First-principles data

At the DFT-HSE06 level, a vacancy–magnesium defect pair (Vac<sub>O</sub>–Mg<sub>Hf</sub>) in ordered Hf<sub>0.5</sub>Zr<sub>0.5</sub>O<sub>2</sub> (Pc) (polar orthorhombic phase, Hf and Zr in alternate (001) planes, charge +1, spin 1/2, on the O site with 2 Hf and 1 Zr at a mean 2.11 Å, about C1 symmetry, nucleus: O with 1 Hf at 2.09 Å and 2 Zr at 2.09 to 2.15 Å, 2.62 Å from the atom with the most spin) (remark: this charge is never the stable one) shows a ¹⁷O HFC principal value A<sub>ii</sub> (lowest in magnitude) of -0.37 MHz, a ¹⁷O HFC principal value A<sub>ii</sub> (second largest in magnitude) of -0.58 MHz, a largest-magnitude principal value of the ¹⁷O hyperfine tensor of -16.4 MHz and a core-polarisation term of the isotropic ¹⁷O HFCC of 4.14 MHz.

At the DFT-HSE06 level, a titanium–gallium defect pair (Ti<sub>Mg</sub>–Ga<sub>Mg</sub>) in rock salt MgO (charge 0, spin 1/2, about C2v symmetry, nucleus: O with 1 Ga at 2.08 Å and 5 Mg at 2.12 to 2.15 Å, 4.35 Å from the atom with the most spin, mean of 2 alike) (remark: this charge is never the stable one) shows a ¹⁷O HFC principal value A<sub>ii</sub> (lowest in magnitude) of 15.3 MHz, a ¹⁷O HFC principal value A<sub>ii</sub> (second largest in magnitude) of 15.3 MHz, a largest-magnitude principal value of the ¹⁷O hyperfine tensor of 20.8 MHz and a core-polarisation term of the isotropic ¹⁷O HFCC of -1.34 MHz.

According to DFT-HSE06, a titanium–phosphorus defect pair (Ti<sub>Hf</sub>–P<sub>Si</sub>) in HfSiO<sub>4</sub> (I4<sub>1</sub>/amd) (charge -2, spin 1/2, about C1 symmetry, nucleus: O with 1 Si at 1.62 Å, 1 Ti at 2.11 Å and 1 Hf at 2.21 Å, 2.11 Å from the atom with the most spin) has a ¹⁷O HFC principal value A<sub>ii</sub> (lowest in magnitude) of 3.05 MHz, a ¹⁷O HFC principal value A<sub>ii</sub> (second largest in magnitude) of 5.33 MHz, a largest-magnitude principal value of the ¹⁷O hyperfine tensor of 7.05 MHz and a core-polarisation term of the isotropic ¹⁷O HFCC of -0.11 MHz.

At the DFT-HSE06 level, a strontium–nitrogen defect pair (Sr<sub>Hf</sub>–N<sub>O</sub>) in ferroelectric orthorhombic HfO<sub>2</sub> (charge 0, spin 1/2, on the O site with 3 Hf at a mean 2.10 Å, about C1 symmetry, nucleus: O with 3 Hf at 1.99 to 2.18 Å, 2.72 Å from the atom with the most spin) (remark: the electron may be partly the host's own) shows a ¹⁷O HFC principal value A<sub>ii</sub> (lowest in magnitude) of -2.95 MHz, a ¹⁷O HFC principal value A<sub>ii</sub> (second largest in magnitude) of -3.06 MHz, a largest-magnitude principal value of the ¹⁷O hyperfine tensor of -12.5 MHz and a core-polarisation term of the isotropic ¹⁷O HFCC of 2.34 MHz.

At the DFT-HSE06 level, a germanium–fluorine defect pair (Ge<sub>Zr</sub>–F<sub>O</sub>) in baddeleyite (ZrO<sub>2</sub>) (charge 0, spin 1/2, on the O site with 3 Zr at a mean 2.09 Å, about C1 symmetry, nucleus: O with 3 Zr at 2.12 to 2.24 Å and 1 Ge at 2.23 Å, 2.23 Å from the atom with the most spin) (remark: this charge is never the stable one) shows a ¹⁷O HFC principal value A<sub>ii</sub> (lowest in magnitude) of -69.9 MHz, a ¹⁷O HFC principal value A<sub>ii</sub> (second largest in magnitude) of -70.2 MHz, a largest-magnitude principal value of the ¹⁷O hyperfine tensor of -115 MHz and a core-polarisation term of the isotropic ¹⁷O HFCC of 11.6 MHz.

According to DFT-HSE06, a calcium–carbon defect pair (Ca<sub>Al</sub>–C<sub>Al</sub>) in alpha-Al<sub>2</sub>O<sub>3</sub> (R-3c) (charge -3, spin 1/2, about C1 symmetry, nucleus: O with 3 Al at 1.75 to 1.83 Å, 2.4 Å from the atom with the most spin) has a ¹⁷O HFC principal value A<sub>ii</sub> (lowest in magnitude) of -43.0 MHz, a ¹⁷O HFC principal value A<sub>ii</sub> (second largest in magnitude) of -43.1 MHz, a largest-magnitude principal value of the ¹⁷O hyperfine tensor of -73.2 MHz and a core-polarisation term of the isotropic ¹⁷O HFCC of 7.29 MHz.

At the DFT-HSE06 level, Ge on La's site next to Ge on La's site in hexagonal La2O3 (P-3m1) (charge -1, spin 1/2, about C1 symmetry, nucleus: O with 1 Ge at 1.82 Å and 3 La at 2.55 to 2.63 Å, 1.82 Å from the atom with the most spin) (remark: this charge is never the stable one) shows a ¹⁷O HFC principal value A<sub>ii</sub> (lowest in magnitude) of -29.8 MHz, a ¹⁷O HFC principal value A<sub>ii</sub> (second largest in magnitude) of -29.9 MHz, a largest-magnitude principal value of the ¹⁷O hyperfine tensor of -75.9 MHz and a core-polarisation term of the isotropic ¹⁷O HFCC of 12.1 MHz.

At the DFT-HSE06 level, technetium replacing tin (Tc<sub>Sn</sub>) in rutile SnO<sub>2</sub> (P4<sub>2</sub>/mnm) (charge +2, spin 1/2, about D2h symmetry, nucleus: O with 3 Sn at 2.04 to 2.10 Å, 3.78 Å from the atom with the most spin, mean of 4 alike) shows a ¹⁷O HFC principal value A<sub>ii</sub> (lowest in magnitude) of -4.65 MHz, a ¹⁷O HFC principal value A<sub>ii</sub> (second largest in magnitude) of -4.70 MHz, a largest-magnitude principal value of the ¹⁷O hyperfine tensor of -10.2 MHz and a core-polarisation term of the isotropic ¹⁷O HFCC of 1.29 MHz.

According to DFT-HSE06, cadmium replacing silicon (Cd<sub>Si</sub>) in alpha-quartz SiO<sub>2</sub> (charge +1, spin 3/2, about C1 symmetry, nucleus: O with 1 Si at 1.59 Å and 1 Cd at 2.02 Å, 2.58 Å from the atom with the most spin) (remark: a lower, rearranged state exists) has a ¹⁷O HFC principal value A<sub>ii</sub> (lowest in magnitude) of -9.57 MHz, a ¹⁷O HFC principal value A<sub>ii</sub> (second largest in magnitude) of -11.2 MHz, a largest-magnitude principal value of the ¹⁷O hyperfine tensor of -21.1 MHz and a core-polarisation term of the isotropic ¹⁷O HFCC of 3.32 MHz.

At the DFT-HSE06 level, N on O's site next to interstitial Ga in beta-Ga2O3 (C2/m) (charge +1, spin 1/2, on the O site with 3 Ga at a mean 1.87 Å, about Cs symmetry, nucleus: O with 3 Ga at 1.83 to 1.85 Å, 1.85 Å from the atom with the most spin) (remark: this charge is never the stable one) shows a ¹⁷O HFC principal value A<sub>ii</sub> (lowest in magnitude) of -89.3 MHz, a ¹⁷O HFC principal value A<sub>ii</sub> (second largest in magnitude) of -89.5 MHz, a largest-magnitude principal value of the ¹⁷O hyperfine tensor of -116 MHz and a core-polarisation term of the isotropic ¹⁷O HFCC of 5.40 MHz.

According to DFT-HSE06, Os on In's site in bixbyite In2O3 (Ia-3) (charge +3, spin 1, on the In site with 6 O at a mean 2.19 Å, about C2 symmetry, nucleus: O with 1 Os at 1.87 Å and 3 In at 2.34 to 2.43 Å, 1.87 Å from the atom with the most spin, mean of 2 alike) has a ¹⁷O HFC principal value A<sub>ii</sub> (lowest in magnitude) of 5.44 MHz, a ¹⁷O HFC principal value A<sub>ii</sub> (second largest in magnitude) of -9.94 MHz, a largest-magnitude principal value of the ¹⁷O hyperfine tensor of -16.0 MHz and a core-polarisation term of the isotropic ¹⁷O HFCC of 8.72 MHz.

At the DFT-HSE06 level, a silicon vacancy defect (Vac<sub>Si</sub>) in zircon-type ZrSiO<sub>4</sub> (charge 0, spin 1, about C1 symmetry, nucleus: O with 1 O at 1.20 Å and 2 Zr at 2.46 to 2.68 Å, 1.2 Å from the atom with the most spin) (remark: a lower, rearranged state exists; the state is in doubt) shows a ¹⁷O HFC principal value A<sub>ii</sub> (lowest in magnitude) of 42.0 MHz, a ¹⁷O HFC principal value A<sub>ii</sub> (second largest in magnitude) of -67.4 MHz, a largest-magnitude principal value of the ¹⁷O hyperfine tensor of -76.8 MHz and a core-polarisation term of the isotropic ¹⁷O HFCC of 61.1 MHz.